gallium selenide, 2D slab / HSE06 hybrid DFT / electron affinity 3.18 eV